1. La2O6PbSr (#148): r2SCAN+rVV10 CBM effective mass 0.64 mₑ
2. AsSCl (P63mc): DFT (LDA) CBM effective mass 0.49 mₑ
3. CaIO6Tl (#149): r2SCAN+D3(BJ)-ATM CBM effective mass 0.42 mₑ
4. Sr2ThCu2S5 (C2/m): DFT-r2SCAN CBM effective mass 0.61 mₑ
5. BaO6SnZr2 (#44): HLE16 CBM effective mass 0.84 mₑ
6. BrH6IS2 (#160): PBEsol+D3(BJ) (remark: doubtful: it relaxed to a cell whose proportions differ from the given one's by over 8%) CBM effective mass 0.54 mₑ
7. AlI4LiNa2 (#139): HISS+SOC CBM effective mass 0.24 mₑ
8. LiNaO3Sn (#5): DFT (LDA) CBM effective mass 0.40 mₑ
9. Be3Zn3Se5Te (P3m1): DFT-PBEsol CBM effective mass 0.16 mₑ
10. AsCsLi2 (#59): DFT-PBEsol CBM effective mass 0.22 mₑ
11. BaCdTe2 (#119): DFT-PBEsol (remark: doubtful) CBM effective mass 0.33 mₑ
12. Al3Ca3NbO14Si2 (#150): r2SCAN+D3(BJ) (remark: doubtful) CBM effective mass 2.96 mₑ
13. K4SSe (P4/mmm): DFT-PBEsol CBM effective mass 0.33 mₑ
14. BaPdF6 (barium hexafluoropalladate(IV)) (#225): DFT-r2SCAN (remark: doubtful) CBM effective mass 1.33 mₑ
15. Cd2Zn3S3Se2 (Imm2): DFT-r2SCAN CBM effective mass 0.15 mₑ
16. CF2GeLa2N4 (#12): DFT-r2SCAN CBM effective mass 0.91 mₑ
17. GeMgS4Tl2 (#121): DFT-HSE06 CBM effective mass 0.31 mₑ
18. Sr3NF3 (Pm-3m): DFT-r2SCAN CBM effective mass 0.43 mₑ
19. As2SSn2Te4 (#164): LAK (remark: doubtful) CBM effective mass 0.15 mₑ
20. LiY2O3H (Immm): DFT-r2SCAN CBM effective mass 0.55 mₑ
21. Sr2ScSbO6 (C2/m): GAM CBM effective mass 0.62 mₑ
22. TlAsF4 (C2): DFT-r2SCAN CBM effective mass 1.29 mₑ
23. CsRbLi2Cl4 (Amm2): rSCAN CBM effective mass 0.45 mₑ
24. Ba2O3Sr (#63): DFT-r2SCAN (remark: doubtful) CBM effective mass 0.64 mₑ